First-principles data

## Zr₂Si (I4/mcm), at stoichiometry
PBEsol + transition-state theory with r²SCAN vibrations results
remark: the same calculation in r2SCAN missed its lab check on diffusion in compounds; a lower path may exist
Arrhenius activation energy at 300 °C of the net-transport (not tracer) diffusivity of Zr (in the basal plane): 5.52 eV
log10 of the net-transport (not tracer) diffusivity of Zr in cm²/s at 100 °C (in the basal plane): -74.6
log10 of the net-transport (not tracer) diffusivity of Zr in cm²/s at 300 °C (in the basal plane): -48.6
log10 of the net-transport (not tracer) diffusivity of Zr in cm²/s at 400 °C (in the basal plane): -41.4

## ZrSi₂ (Cmcm), Si-rich by 0.2 at.%
RPBE + transition-state theory with r²SCAN vibrations results
remark: the same calculation in r2SCAN missed its lab check on diffusion in compounds; a lower path may exist
Arrhenius activation energy at 300 °C of the net-transport (not tracer) diffusivity of Zr (along b): 4.80 eV
log10 of the net-transport (not tracer) diffusivity of Zr in cm²/s at 100 °C (along b): -68.0
log10 of the net-transport (not tracer) diffusivity of Zr in cm²/s at 300 °C (along b): -45.3
log10 of the net-transport (not tracer) diffusivity of Zr in cm²/s at 400 °C (along b): -39.1

## ZrAl (Cmcm), Zr-rich by 0.2 at.%
RPBE + transition-state theory with r²SCAN vibrations results
remark: the same calculation in r2SCAN missed its lab check on diffusion in compounds; a lower path may exist
Arrhenius activation energy at 300 °C of the net-transport (not tracer) diffusivity of Zr (along a): 2.67 eV
log10 of the net-transport (not tracer) diffusivity of Zr in cm²/s at 100 °C (along a): -40.1
log10 of the net-transport (not tracer) diffusivity of Zr in cm²/s at 300 °C (along a): -27.6
log10 of the net-transport (not tracer) diffusivity of Zr in cm²/s at 400 °C (along a): -24.1